| Compound | Case | Method | Remark | Shortest bond from adsorbate Si to surface Si [Å] | Si-H bond length within the adsorbate [Å] |
|---|---|---|---|---|---|
| SiH3 on silicon-terminated tetragonal MoSi2(112) with a pre-existing C6H6 coverage of 1.8 per nm² | 1.65 nm² cell | rev-vdW-DF2 | an adsorbed state may be short-lived | 2.36 | 1.50 |